Calculated properties

crystal; space group; theory; result
CdO2H2; Cm; r2SCAN; "mean Bader basin volume (Cd) 14.8 Å³; mean Bader basin volume (O) 15.1 Å³; mean Bader basin volume (H) 2.5 Å³"
CaRhPdIn; F-43m; r2SCAN; "mean Bader basin volume (Ca) 11.6 Å³; mean Bader basin volume (Rh) 21.9 Å³; mean Bader basin volume (Pd) 20.9 Å³; mean Bader basin volume (In) 18.5 Å³"
Rh4ZrLa2Sb3; P-4m2; r2SCAN; "mean Bader basin volume (La) 22.4 Å³; mean Bader basin volume (Zr) 15.7 Å³; mean Bader basin volume (Rh) 21.9 Å³; mean Bader basin volume (Sb) 23.0 Å³"
In4GaSn; P4/mmm; r2SCAN; "mean Bader basin volume (In) 25.1 Å³; mean Bader basin volume (Ga) 22.8 Å³; mean Bader basin volume (Sn) 28.1 Å³"
AgSn2GeTe4; P2/m; r2SCAN+rVV10; "mean Bader basin volume (Ag) 20.7 Å³; mean Bader basin volume (Sn) 24.1 Å³; mean Bader basin volume (Ge) 20.1 Å³; mean Bader basin volume (Te) 33.6 Å³"
PuIn2RbBr6; R3; r2SCAN+U; "mean Bader basin volume (Rb) 29.1 Å³; mean Bader basin volume (In) 34.0 Å³; mean Bader basin volume (Pu) 21.9 Å³; mean Bader basin volume (Br) 43.3 Å³"
La5GeSe4; I4/m; r2SCAN+rVV10; "mean Bader basin volume (La) 23.6 Å³; mean Bader basin volume (Ge) 36.1 Å³; mean Bader basin volume (Se) 33.2 Å³"
Y4PdIn; F-43m; r2SCAN; "mean Bader basin volume (Y) 21.8 Å³; mean Bader basin volume (Pd) 36.5 Å³; mean Bader basin volume (In) 38.4 Å³"
CuNiScY; F-43m; r2SCAN; "mean Bader basin volume (Y) 15.2 Å³; mean Bader basin volume (Sc) 12.1 Å³; mean Bader basin volume (Ni) 23.2 Å³; mean Bader basin volume (Cu) 21.9 Å³"
C2H7N7; Pnma; r2SCAN+rVV10; "mean Bader basin volume (C) 7.8 Å³; mean Bader basin volume (H) 4.7 Å³; mean Bader basin volume (N) 14.4 Å³"
Ga2AgPd7; I4/mmm; r2SCAN; "mean Bader basin volume (Pd) 17.4 Å³; mean Bader basin volume (Ag) 15.5 Å³; mean Bader basin volume (Ga) 11.2 Å³"
Ta2Co5ZnB2; P4/mbm; r2SCAN; "mean Bader basin volume (Ta) 12.8 Å³; mean Bader basin volume (Co) 11.2 Å³; mean Bader basin volume (Zn) 11.6 Å³; mean Bader basin volume (B) 7.8 Å³"
AuCs4IBr2; P2/m; r2SCAN+rVV10; "mean Bader basin volume (Cs) 41.3 Å³; mean Bader basin volume (Au) 53.9 Å³; mean Bader basin volume (I) 61.2 Å³; mean Bader basin volume (Br) 49.0 Å³"
Ca2RbCsAs2; P4mm; r2SCAN+rVV10; "mean Bader basin volume (Cs) 42.5 Å³; mean Bader basin volume (Rb) 33.0 Å³; mean Bader basin volume (Ca) 15.8 Å³; mean Bader basin volume (As) 52.5 Å³"
ZnBa2F6; P2_1/c; r2SCAN; "mean Bader basin volume (Ba) 24.0 Å³; mean Bader basin volume (Zn) 8.4 Å³; mean Bader basin volume (F) 15.9 Å³"
RhNi5Ti6; C2/m; r2SCAN; "mean Bader basin volume (Ti) 10.1 Å³; mean Bader basin volume (Ni) 16.3 Å³; mean Bader basin volume (Rh) 20.4 Å³"